Sc at the In position in indium gallium zinc oxide in R3m, rhombohedral was studied in HSE (remark: this charge state isn't settled), where its dNN(Sc–O) at q = +2 equals 2.02 Å and its off-center distance of the Sc dopant, charge state +2 equals 0.39 Å.
Within r²SCAN, Sc at the Ti position in cubic strontium titanate is found to have a dNN(Sc–O) at q = +1 of 1.98 Å and an off-center distance of the Sc dopant, charge state +1 of 0.05 Å.